Simulation summary

monoclinic RuLi₂Na₂O₄ (C2/m, No. 12), Zn incorporated on the Li sublattice (ZnLi), 1-in-6 replacement | r²SCAN (remark: not the ground state) | a-axis length: 10.63 Å | lattice parameter b: 3.185 Å | unit-cell edge length c: 7.653 Å | mean dopant-site bond length (CN = 4): 1.948 Å | relative change in volume per atom: 1.909 %
(110) monoclinic BiCdS₂Cl surface (C2/m, No. 12), d_slab = 11.3 Å | PET-OMAD-S (machine-learned potential) | surface formation energy: 0.33 J m⁻²
(112̄0) trigonal ordered NbW₀.₅Mo₀.₅C₂ surface (P3m1, No. 156), d_slab = 7.4 Å | HSE | DOS within ~0.2 eV of EF: 0.382 states/eV per atom
cubic InMn₄Nb (F4̄3m, No. 216), Hg incorporated on the In sublattice (HgIn), 1-in-4 replacement | r²SCAN (remark: doubtful) | substitution energy: 1.26 eV
monoclinic Sn₃Ge₃Se₄Te₂ (Cm, No. 8) | AM05 (remark: doubtful: it includes the strain energy of another functional's geometry) | formation energy: -0.30 eV per atom
(100) tetragonal CrCuBaAs₂ surface (I4̄m2, No. 119), d_slab = 6.1 Å | WC (remark: doubtful: the cells may differ in a second way, such as a distortion that only some of them made, so their differences needn't come from the stated change) | work function: 3.07 eV
(112̄0) rhombohedral AlB₃As₄ surface (R3m, No. 160), d_slab = 5.2 Å | r²SCAN | average nearest-neighbor distance: 2.094 Å | film thickness (nucleus to nucleus): 4.530 Å | minimum atomic pair distance r_min: 2.028 Å
orthorhombic Sn₂In₂Sr₃ (Immm, No. 71) | r²SCAN | a-axis length: 4.622 Å | lattice parameter b: 5.009 Å | unit-cell edge length c: 20.66 Å | volumetric mass density: 5.067 g/cc | average nearest-neighbor distance: 3.120 Å | minimum atomic pair distance r_min: 2.747 Å